SrAu2In(10-10) surface [P63/mmc, hexagonal], 8.3 Å thin film
functional: WC
vacuum work function: 3.0 eV

M'-LuTaO4, hafnium substituting for lutetium (Hf(Lu)), 1 of 4 replaced
functional: PBEsol
remark: doubtful: differences from other cells or methods may come from unequal k-meshes, smearings or other settings
largest single-site spin moment (m_max): 0.162 Bohr magnetons

InAlPAs [P1, triclinic], neutral vacant phosphorus site (Va(P)) (next to 3 Al and 1 In), 32-atom supercell
functional: r2SCAN
total magnetic moment per cell: 0.997 Bohr magnetons
largest single-site spin moment (m_max): 0.107 Bohr magnetons

CaRu2S4O2 [C2, monoclinic]
functional: r2SCAN
remark: doubtful: it includes the strain energy of another functional's geometry
enthalpy of formation: -0.9 eV atom⁻¹

HfNbRh6 [P4/mmm, tetragonal], neutral vacant rhodium site (Va(Rh)) (site 2 of 2), 32-atom supercell
functional: HSE06
density of states N(E) averaged over approximately EF ± 0.4 eV: 0.525 states/eV per atom

TiNb2Ga4(101) surface [I4/mmm, tetragonal], 12.6 Å thin film
functional: r2SCAN
density of states N(E) averaged over approximately EF ± 0.2 eV: 0.495 states/eV per atom

Sr7In3O2 [P2/m, monoclinic]
functional: r2SCAN
length of lattice vector a: 5.116 Å
b: 5.268 Å
c: 12.98 Å

Ga2GeTe [I-42d, tetragonal]
functional: PET-OMat-S+D3(BJ) (machine-learned potential)
average volume per atom: 27 Å³ per atom

Ni4InAuZn2 [Cmmm, orthorhombic]
functional: PBEsol
average volume per atom: 13 Å³ per atom

FeCu8(100) surface [I4/mmm, tetragonal], 7.6 Å thin film
functional: PBEsol
remark: not the ground state; doubtful
near-EF spin polarization: -41.16 %

KAt(001) surface [Fm-3m, cubic], 14.4 Å thin film
functional: PBEsol
E_surf: 0.1 J/m²

AlGa2N3(100) surface [Cmc21, orthorhombic], 14.2 Å thin film
functional: HSE06@PBE
ionization potential: 6.8 eV